Computed values

| compound | space group | system | method | average volume per atom [A^3/atom] |
|---|---|---|---|---|
| SrFeVF10 | Pc | - | PBE+U | 17.0 |
| orthorhombic Cr<sub>2</sub>InLa<sub>2</sub> | Pbam | - | DFT (PBE) | 25.2 |
| trigonal LaO<sub>3</sub>Y | P3m1 | +1% biaxial strain parallel to (0001) | PET-MAD-S 1.6 (machine-learned potential) | 15.1 |
| Pd2Cu3 | P4/mmm | - | EAM (force field) | 13.4 |
| orthorhombic Li<sub>2</sub>Se<sub>2</sub>V | Fmm2 | +2% biaxial strain parallel to (001) | DFT (PBEsol) | 20.7 |
| trigonal HfSSe | P3m1 | uniaxial strain ε = -0.75% along [1-100] | PBE+D3(BJ) | 22.7 |
| PbSiC2 | R3m | - | DFT (PBEsol) | 14.0 |
| tetragonal GeNiPtSi | P4mm | +4.5% biaxial strain parallel to (010) | PET-OMat-S (machine-learned potential) | 14.4 |